Calculated properties

formula & case & functional & remark & minimum energy thermochemically required for the reaction at 0 K [eV] \\
\hline
the gas-phase dissociative ionization e⁻ + Ta(NtBu)(NH2) → Ta(NH2) + NtBu⁺ (rearranged) + 2 e⁻ & - & r2SCAN-D4//ωB97X-D3(BJ) & not checked against measurements & 11.66 \\
gas-phase dissociative ionization e⁻ + VO(OiPr) → VO + OiPr⁺ (rearranged) + 2 e⁻ & - & PBE0-D3(BJ)//ωB97X-D3(BJ) & not checked against measurements & 9.45 \\
gas-phase dissociative ionization e⁻ + CuMe2 → CuMe⁺ + CH3 + 2 e⁻ & - & B2GP-PLYP-D3(BJ)//ωB97X-D3(BJ) & not checked against measurements; the double hybrid and the other functionals disagree & 9.10 \\
gas-phase dissociative electron attachment e⁻ + Y(tBu)Cl2 → YCl2⁻ + tBu & - & ωB97M-V//ωB97X-D3(BJ) & not checked against measurements & 0.96 \\
SnH$_2$(OH)⁻ formation by electron attachment to gas-phase SnH$_3$(OH) with loss of a neutral hydrogen atom & - & r2SCAN-D4//ωB97X-D3(BJ) & not checked against measurements & 1.01 \\
GeH$_3$⁻ formation from Hf(GeH$_3$)Cl$_3$ by gas-phase DEA with loss of neutral HfCl$_3$ & - & PBE0-D3(BJ)//ωB97X-D3(BJ) & not checked against measurements & 1.05 \\
gas-phase electron-impact dissociative ionization Au(N$_2$) + e⁻ → N$_2$⁺ + Au + 2e⁻ & - & CCSD(T)//ωB97X-D3(BJ) & not checked against measurements & 15.57 \\
Mg(SiH$_3$)⁺ + SiH$_3$⁻ channel in the electron-impact ion-pair dissociation of gas-phase Mg(SiH$_3$)$_2$ & - & r2SCAN-D4//ωB97X-D3(BJ) & not checked against measurements & 7.65 \\
gas-phase dissociative ionization e⁻ + MoO2Me → Mo(O)Me⁺ + O + 2 e⁻ & - & r2SCAN-D4//ωB97X-D3(BJ) & not checked against measurements & 14.35 \\
gas-phase dissociative electron attachment e⁻ + SiMe3(NEtMe) → SiMe2(NEtMe) + CH3⁻ & - & r2SCAN-D4//ωB97X-D3(BJ) & not checked against measurements & 3.65 \\
dissociative electron ionisation of an isolated ZnHF molecule into ZnF⁺, atomic hydrogen and 2 outgoing electrons & - & B2GP-PLYP-D3(BJ)//ωB97X-D3(BJ) & not checked against measurements & 12.79 \\
gas-phase dissociative ionization e⁻ + HfCp(NH2)3 → HfCp(NH2)2 + NH2⁺ + 2 e⁻ & - & PBE0-D3(BJ)//ωB97X-D3(BJ) & not checked against measurements & 15.32 \\
polar dissociation of an isolated TeF$_5$ molecule to TeF$_4$⁺ and F⁻ by electron impact & - & r2SCAN-D4//ωB97X-D3(BJ) & not checked against measurements & 10.63 \\
gas-phase ion-pair formation e⁻ + Cu(OMe)2 → Cu(OMe)⁻ + OCH3⁺ (rearranged) + e⁻ & - & PBE0-D3(BJ)//ωB97X-D3(BJ) & not checked against measurements; the double hybrid and the other functionals disagree & 8.86 \\
gas-phase dissociative ionization e⁻ + Te(NHMe)2 → Te(NHMe) + NHMe⁺ (rearranged) + 2 e⁻ & - & ωB97M-V//ωB97X-D3(BJ) & not checked against measurements & 7.95 \\
the gas-phase dissociative ionization e⁻ + AuCl(NH3) → AuCl + NH3⁺ + 2 e⁻ & - & PBE0-D3(BJ)//ωB97X-D3(BJ) & not checked against measurements & 12.00 \\
gas-phase dissociative ionization e⁻ + BMeI → BI + CH3⁺ + 2 e⁻ & - & B2GP-PLYP-D3(BJ)//ωB97X-D3(BJ) & not checked against measurements & 12.83 \\
gas-phase dissociative ionization e⁻ + WCpH2 → WH2 + Cp⁺ + 2 e⁻ & - & r2SCAN-D4//ωB97X-D3(BJ) & not checked against measurements; a ground state's spin is unsure & 12.22 \\
gas-phase dissociative ionization e⁻ + S(OH)(OiPr) → S(OiPr)⁺ + OH + 2 e⁻ & - & PBE0-D3(BJ)//ωB97X-D3(BJ) & not checked against measurements & 11.38 \\
dissociative electron ionisation of an isolated ZnCl$_2$(CO) molecule into ZnCl(CO)⁺, atomic chlorine and 2 outgoing electrons & - & PBE0-D3(BJ)//ωB97X-D3(BJ) & not checked against measurements & 11.56 \\
polar dissociation of an isolated HfF(NH$_2$) molecule to Hf(NH$_2$)⁺ and F⁻ by electron impact & - & CCSD(T)//ωB97X-D3(BJ) & not checked against measurements; the spin-orbit correction may lower a closed shell slightly too much & 9.90 \\
dissociative electron ionisation of an isolated ZrClBr$_3$ molecule into ZrClBr$_2$⁺, atomic bromine and 2 outgoing electrons & - & B2GP-PLYP-D3(BJ)//ωB97X-D3(BJ) & not checked against measurements & 11.99 \\
the gas-phase dissociative ionization e⁻ + SbH2(vinyl) → SbH(vinyl)⁺ + H + 2 e⁻ & - & ωB97M-V//ωB97X-D3(BJ) & not checked against measurements & 10.49 \\
gas-phase dissociative ionization e⁻ + Mo(EtCp)(CO)2(NO) → Mo(EtCp)(CO)(NO) + CO⁺ + 2 e⁻ & - & PBE0-D3(BJ)//ωB97X-D3(BJ) & not checked against measurements & 16.30 \\
the gas-phase dissociative electron attachment e⁻ + GeF3Cl → GeF3⁻ + Cl & - & B2GP-PLYP-D3(BJ)//ωB97X-D3(BJ) & not checked against measurements & 0.23 \\
OH⁻ formation from CF$_3$OH by gas-phase DEA with loss of neutral CF$_3$ & parent molecule: trifluoromethanol & CCSD(T)//ωB97X-D3(BJ) & not checked against measurements & 3.10 \\
gas-phase dissociative electron attachment e⁻ + SiEtF → SiEt⁻ + F & - & B2GP-PLYP-D3(BJ)//ωB97X-D3(BJ) & not checked against measurements & 5.43 \\
the gas-phase dissociative ionization e⁻ + BOCl2 → BCl2⁺ + O + 2 e⁻ & - & ωB97M-V//ωB97X-D3(BJ) & not checked against measurements & 13.12 \\
Ru(CO)⁻ formation by electron attachment to gas-phase RuCl(CO) with loss of a neutral chlorine atom & - & r2SCAN-D4//ωB97X-D3(BJ) & not checked against measurements; a ground state's spin is unsure & 2.41 \\
the gas-phase dissociative ionization e⁻ + RhClBr2 → RhBr2⁺ + Cl + 2 e⁻ & - & ωB97M-V//ωB97X-D3(BJ) & not checked against measurements; a ground state's spin is unsure & 11.78 \\
F⁻ + AsBr2⁺ ion-pair channel of gas-phase AsFBr2 under electron impact & - & ωB97M-V//ωB97X-D3(BJ) & not checked against measurements & 9.49 \\
the gas-phase dissociative electron attachment e⁻ + SnMeI3 → SnI3⁻ + CH3 & - & ωB97M-V//ωB97X-D3(BJ) & not checked against measurements & -1.26 \\